Simulation summary

amorphous Ga$_2$O$_3$ (a-Ga$_2$O$_3$), O atom (neighbours Ga at 1.85 Å (which has 3 O), Ga at 1.89 Å (5 O), Ga at 1.99 Å (5 O); 5.03 Å from the defect) at an O vacancy holding two H (charge +1; as one H on metal and a hydroxyl; the missing O was bonded to 3 Ga; nearest metals Ga at 2.0 Å, Ga at 2.2 Å, Ga at 2.6 Å, Ga at 2.7 Å and Ga at 2.9 Å) by HSE06 on r2SCAN geometries (remark: a learned potential made the glass; this form is never the stable one in HSE06) → N$_s$↑ − N$_s$↓ in the atom's PAW sphere 0.007 electrons, spin-up minus spin-down p occupancy of the atom's PAW sphere 0.045 electrons
amorphous oxide of In and Zn in the atomic ratio 1:2, Zn atom (neighbours O at 1.91, 1.93 and 2.05 Å; nearest metal Zn at 2.93 Å; 1.86 Å from the defect) at an O vacancy (charge +1; the missing O was bonded to 1 In and 2 Zn; nearest metals Zn at 1.9 Å, Zn at 1.9 Å, In at 2.1 Å, Zn at 3.3 Å and Zn at 3.4 Å) by r²SCAN (remark: a learned potential made the glass; this form is never the stable one in HSE06) → N$_s$↑ − N$_s$↓ in the atom's PAW sphere 0.023 electrons, spin-up minus spin-down p occupancy of the atom's PAW sphere 0.036 electrons, atomic d spin population ρ$_d$ within the PAW radius 0.013 electrons
amorphous InGaZnO$_4$ (a-InGaZnO$_4$), H atom (neighbours Ga at 1.59 Å (which has 3 O), Zn at 1.84 Å (4 O); nearest O at 2.50 and 2.75 Å) at an O vacancy holding one H (charge 0; as H on metal; the missing O was bonded to 1 In, 1 Ga and 1 Zn; nearest metals Ga at 1.8 Å, Zn at 2.1 Å, In at 2.5 Å, Zn at 2.7 Å and Zn at 3.2 Å) by HSE06 on r2SCAN geometries (remark: a learned potential made the glass; it may ionize in a larger cell; this form is never the stable one in HSE06) → N$_s$↑ − N$_s$↓ in the atom's PAW sphere 0.003 electrons
a-In–Ga–Zn–O with cation ratio In:Ga:Zn = 1:2:1, In atom (neighbours O at 2.05, 2.14, 2.15, 2.18 and 2.35 Å; nearest metal Zn at 2.98 Å; 7.22 Å from the defect) at an O vacancy holding one H (charge 0; as H on metal; the missing O was bonded to 1 In, 1 Ga and 1 Zn; nearest metals In at 2.0 Å, Zn at 2.1 Å, Ga at 2.5 Å, Ga at 3.2 Å and Zn at 3.5 Å) by LAK on r2SCAN geometries (remark: a learned potential made the glass; this form is never the stable one in HSE06) → N$_s$↑ − N$_s$↓ in the atom's PAW sphere 0.001 electrons, spin-up minus spin-down p occupancy of the atom's PAW sphere 0.001 electrons, atomic d spin population ρ$_d$ within the PAW radius 0.000 electrons